Computed values

Na4BrF3 (Pm-3m) | r²SCAN | formation energy from the elements: -2.5 eV/atom
Li3WO3F3 (R3) | HSE06 | frequency of the lowest Γ-point optical mode (negative values denote imaginary frequencies): 151.7 cm⁻¹
K₄Li₄SeSTe₂ (I4mm) | PET-OMAD-S (machine-learned potential) | polycrystalline shear modulus in the Voigt-Reuss-Hill approximation: 13.85 GPa | modulus of elasticity (Hill average): 34.45 GPa | maximum zone-centre phonon frequency ω_max of the modelled cell: 383.4 cm⁻¹ | mixing enthalpy with respect to P4mm K₂Li₂SeTe and P4mm K₂Li₂STe: -0.115 meV per atom | ν (Hill average): 0.243 | longitudinal wave velocity of the polycrystalline aggregate: 3.712 km/s
GaAl₃AsP₃ (P3m1) | r²SCAN | formation energy from the elements: -0.7 eV/atom
PtNi₅ (P6̄m2) | OFR2 | mean atomic volume: 12 Å³/atom
CsMgN3O6 (R3) | MACE-MPA-0 (machine-learned potential) | elastic constant C44: 9.55 GPa | ν (Hill average): 0.312 | longitudinal wave velocity of the polycrystalline aggregate: 4.098 km/s | transverse wave speed cT in a polycrystalline solid: 2.142 km/s | Debye temperature ΘD from the average sound velocity: 287.1 K
Pd₇Te (Fm3̄m) | WC | DOS near EF (about ±0.2 eV): 1.300 states/eV per atom
Li₄Sr₃SnPbN₆ (Cm), on the lattice of Li4Sr3SnGeN6 | PBEsol (remark: without LO-TO splitting) | highest-frequency Γ mode without LO–TO splitting: 772 cm⁻¹
ordered Sn₀.₂₅Ge₀.₇₅ (R3̄m) | SOGGA | formation energy from the elements: 0.0 eV/atom
Al₅PAsSb₃ (R3m) | SevenNet-0 (machine-learned potential) | compression modulus: 55 GPa
CsHgBrICl (P2₁/m) | PBEsol | formation energy from the elements: -1.1 eV/atom
ScBiS₃ (R3c), -0.8% uniaxial strain along [1-100] | HSE06 | calculated lowest direct bandgap: 2.453 eV | energy difference ΔE with respect to the unstrained lattice: 0.323 meV per atom | uniaxial stress (tension positive): -0.547 GPa
Hf₅Cr (Cmmm), on the lattice of Ti5Cr | HSE06 | DOS near EF (about ±0.2 eV): 0.699 states/eV per atom
Zr₃SeS₅ (R3), -0.5% biaxial strain in the (0001) plane | rVV10 | mean atomic volume: 23 Å³/atom
BaVF6 (R-3m) | r²SCAN (remark: doubtful) | frequency of the lowest Γ-point optical mode (negative values denote imaginary frequencies): -724.9 cm⁻¹
BeZnS₂ (P4̄m2) | r²SCAN | mass density: 3.402 g cm⁻³ | mean nearest-neighbor separation: 2.185 Å | average distance from Zn to its 4 nearest neighbors: 2.307 Å | average distance from Be to its 4 nearest neighbors: 2.144 Å
Ag₃TaS₃Te (R3m) | BEEF-vdW (remark: without LO-TO splitting) | highest-frequency Γ mode without LO–TO splitting: 385 cm⁻¹
LiSrAs (P4/nmm) | PBEsol | frequency of the lowest Γ-point optical mode (negative values denote imaginary frequencies): 90.94 cm⁻¹
BaAgBiTe3 (P21/m) | PBEsol | electron band mass: 0.21 m_0
Ca₂RhSi (Amm2) | HSE06 (remark: doubtful: it includes the strain energy of another functional's geometry) | formation energy from the elements: -0.6 eV/atom
antifluorite Li₂O, +0.8% uniaxial strain along [110] | LDA | energy difference ΔE with respect to the unstrained lattice: 0.171 meV per atom | uniaxial stress (tension positive): 1.397 GPa
NbTaAl (Imma) | HSE06 | formation energy from the elements: -0.1 eV/atom
Pb₃Hg₅S₆Se₂ (P3m1) | HISS | calculated lowest direct bandgap: 0.775 eV
CsRbLa2O4 (P-6m2) | PBEsol | elastic constant C13: 32.07 GPa | elastic constant C33: 105.1 GPa | elastic constant C44: 16.92 GPa | ν (Hill average): 0.307 | longitudinal wave velocity of the polycrystalline aggregate: 4.397 km/s | transverse wave speed cT in a polycrystalline solid: 2.321 km/s
TiNi6Cd (P4/mmm) | r²SCAN (remark: without LO-TO splitting) | highest-frequency Γ mode without LO–TO splitting: 282 cm⁻¹
ZnMg₃S₃Se (R3m) | PBEsol | calculated bandgap energy: 2.1 eV
Ga₅PBi₃Sb (R3m) | HSE06 | DOS near EF (about ±0.2 eV): 0.043 states/eV per atom
Ta₂AgF₁₂ (P1̄) | rVV10 | DOS near EF (about ±0.4 eV): 0.231 states/eV per atom
Ag₄AuSn (C2) | PBEsol | mean atomic volume: 18 Å³/atom
RbBaSb (P4/nmm) | PET-OMat-S+D3(BJ) (machine-learned potential) | compression modulus: 16 GPa
TiAlGe (P6̄2m), on the lattice of ScAlGe | r²SCAN | mean nearest-neighbor separation: 2.614 Å | average Ti-site bond length (11 nearest neighbors): 2.972 Å
Ga₄Sn₂TeS (I4̄) | LDA | compression modulus: 52 GPa